Simulation summary

Formula & Case & Functional & Remark & min. d(As–Pt), adsorbate As to surface Pt [Å] \\
\hline
AsH₃ on clean Pt(111) & coverage 0.94 × 10¹⁴ cm⁻², molecular state & RPBE & at best metastable, as a reacted form is lower in r2SCAN+rVV10 & 2.38 \\